Computed values

Compound & measured & Theory & Remark & Conduction-band offset (film minus the substrate) [eV] \\
\hline
GaP(100) on top of BiInO$_{3}$(100) & - & r2SCAN+rVV10 with HSE06 band edges & - & -0.06 \\
F-43m SiGe(110) on I-42d MgGeP2(110) & - & r2SCAN+rVV10 & not checked against measurements & 0.13 \\
F-43m BP(110) on P-3m1 CaMg2Bi2(0001) & - & r2SCAN+rVV10 with HSE06 band edges & this method missed its lab check & 0.10 \\
BP(100) on top of PbTe(100) & - & r2SCAN+rVV10 with HSE06 band edges & this method missed its lab check & 1.41 \\
F-43m AlAs(110) on I4/mmm Bi2O2Se(103) & - & r2SCAN+rVV10 with HSE06 band edges & - & 1.75 \\
P63/mmc SrCuAs(10-12) on I4mm Pb2ZrTiO6(100) [perovskite (110)] & - & r2SCAN+rVV10 with HSE06 band edges & this method missed its lab check & -0.17 \\
C2/m Ga4GeO8(20-1) on P63mc PbI2(0001) [4H polytype] & - & r2SCAN+rVV10 with HSE06 band edges & this method missed its lab check & -1.07 \\
K$_{2}$S(111) on top of PbCl$_{2}$(001) & - & r2SCAN+rVV10 with HSE06 band edges & this method missed its lab check & 1.11 \\
BAs(110) on top of TlI(010) & - & r2SCAN+rVV10 with HSE06 band edges & this method missed its lab check & 0.88 \\
hexagonal ZnS(10$\bar{1}$0) on top of Bi$_{2}$O$_{2}$Se(101) & - & r2SCAN+rVV10 with HSE06 band edges & - & 1.58 \\
Ge(110) on top of Si(110), fit 3 & the interface of Si with Ge: conduction band offset 0.24 eV (in size, 298 K, n-Ge on p-Si heterojunction, capacitance-voltage) & r2SCAN+rVV10 with dielectric-dependent hybrid r2SCAN band edges & this method missed its lab check & 0.28 \\
PbS(110) on top of PrAlO$_{3}$(11$\bar{2}$0) & - & r2SCAN+rVV10 with HSE06 band edges & 4f levels left out; this method missed its lab check & -2.45 \\
F-43m ZnSe(110) on Fm-3m PbSe(100) & - & r2SCAN+rVV10 with HSE06 band edges & this method missed its lab check & 1.11 \\
P63/mmc BN(0001) on P4/nmm BiOI(001) & - & r2SCAN+rVV10 with HSE06 band edges & - & 3.85 \\
InGaAs$_{2}$(112) [zincblende (110)] on top of Bi$_{2}$O$_{2}$Se(103) & - & r2SCAN+rVV10 with HSE06 band edges & this method missed its lab check & 0.46 \\
Bi$_{2}$Te$_{2}$Se(0001) on top of Ag$_{3}$AsS$_{4}$(010) & - & r2SCAN+rVV10 with HSE06 band edges & this method missed its lab check & -0.93 \\
Bi$_{2}$Te$_{2}$Se(0001) on top of cubic LaAlO$_{3}$(110) & - & r2SCAN+rVV10 with HSE06 band edges & this method missed its lab check & -2.64 \\
Mg$_{2}$NF(001) on top of PbS(100) & - & r2SCAN+rVV10 with HSE06 band edges & this method missed its lab check & 1.97 \\
InGaP$_{2}$(001) [zincblende (100)] on top of Bi$_{2}$O$_{2}$S(110) & - & r2SCAN+rVV10 with HSE06 band edges & this method missed its lab check & 1.32 \\
Bi$_{2}$O$_{2}$S(110) on top of BaF$_{2}$(111) & - & r2SCAN+rVV10 with HSE06 band edges & this method missed its lab check & -3.52 \\
P4mm BaTiO3(100) on I4mm Pb2ZrTiO6(110) [perovskite (100)] & - & r2SCAN+rVV10 with HSE06 band edges & this method missed its lab check & -0.40 \\
CaZrO$_{3}$(010) on top of BiOI(001) & - & r2SCAN+rVV10 with HSE06 band edges & this method missed its lab check & 4.29 \\
Fe$_{3}$Al$_{2}$Si$_{3}$(001) on top of Ge$_{4}$As$_{2}$Te$_{7}$(0001) & - & r2SCAN+rVV10 with HSE06 band edges & this method missed its lab check & 0.80 \\
SnO(001) on top of PdSe$_{2}$(001) & - & r2SCAN+rVV10 with HSE06 band edges & - & -0.30 \\
Na$_{2}$S$_{5}$(110) on top of BiInO$_{3}$(100) & - & r2SCAN+rVV10 with HSE06 band edges & - & 0.06 \\
PbS(100) on top of rhombohedral BaTiO$_{3}$(11$\bar{2}$0) & - & r2SCAN+rVV10 with HSE06 band edges & this method missed its lab check & -0.44 \\
SrMg$_{2}$As$_{2}$(0001) on top of Bi$_{2}$S$_{3}$(100) & - & r2SCAN+rVV10 with HSE06 band edges & this method missed its lab check & 1.75 \\
P4/nmm BiOF(001) on Fm-3m MgO(100) & - & r2SCAN+rVV10 with HSE06 band edges & this method missed its lab check & -3.70 \\
CaAgAs(10$\bar{1}$0) on top of GdVO$_{4}$(100) & - & r2SCAN+rVV10 with HSE06 band edges & 4f levels left out & -0.15 \\
Fm-3m PbF2(111) on R-3m RbLaS2(0001) & - & r2SCAN+rVV10 with HSE06 band edges & this method missed its lab check & -1.66 \\
Cu$_{2}$SiS$_{3}$(010) on top of GeSb$_{2}$Te$_{4}$(0001) & - & r2SCAN+rVV10 with HSE06 band edges & this method missed its lab check & 1.58 \\
MgSiAs$_{2}$(001) on top of ZnSe(100), fit 2 & - & r2SCAN+rVV10 & not checked against measurements & -0.06 \\